Calculated properties

Formula & Case & Method & Remark & Result \\
\hline
reaction of adsorbed H2O with adsorbed O to form 2 adsorbed OH on the Hf/N-terminated (100) surface of HfN & - & RPBE//rev-vdW-DF2 & - & activation barrier from the separately adsorbed reactants 0.37 eV \\
reaction Rh(hfac)(CO)2* + O* → Rh(hfac)(CO)* + CO2* on Rh(111) precovered with 7.6 O per nm² & 1.57 nm² cell, hfac: hexafluoroacetylacetonate & rev-vdW-DF2 & this method missed its lab check on clean surfaces' barriers; the layer rearranges into a higher form than its reference, and a lower one may exist; the layer has a lower arrangement that the search missed; the search may have missed a lower arrangement of the layer; the barrier may be too low, as DFT didn't follow the whole path; DFT didn't follow the whole path & activation barrier from the separately adsorbed reactants 1.30 eV \\
reaction IrCp(CO)2* + O* → IrCp(CO)* + CO2* on Ir(211) precovered with 7.7 O per nm² & 1.82 nm² cell & r2SCAN+rVV10//rev-vdW-DF2 & the same calculation in rev-vdW-DF2 missed its lab check on clean surfaces' barriers; an adsorbed state may be short-lived; the barrier may be too low, as DFT didn't follow the whole path; DFT didn't follow the whole path & activation barrier from the separately adsorbed reactants 1.90 eV \\
oxygen-assisted abstraction HCOOH* + O* → HCOO* + OH* on Ru(0001) precovered with 5.9 O per nm² & 1.02 nm² cell & r2SCAN+rVV10//rev-vdW-DF2 & the same calculation in rev-vdW-DF2 missed its lab check on clean surfaces' barriers & activation barrier from the separately adsorbed reactants 0.32 eV; reverse activation barrier from the separately adsorbed products 0.62 eV; energy of the transition state less that on the clean surface, both relative to the gas 0.33 eV \\